Simulation summary

Task: estimate the BEEF-vdW result for FePd₈ in I4/mmm.
Answer: magnetic moment 0.66 μB/atom

Q: What does LDA give for the (111) surface of TmIn3 in Pm-3m (5.3 Å film)?
A: The magnetic moment is 0.36 μB/atom.

Q: What does PBEsol give for the (100) surface plane of MnNi₅ in Cmmm (d_slab = 7.0 Å)?
A: The magnetic moment is 1.11 μB/atom.

Q: What does r2SCAN+rVV10 give for the (110) surface plane of CoPt₂Ni in Pmm2 (d_slab = 8.6 Å)?
A: The magnetic moment is 0.96 μB/atom.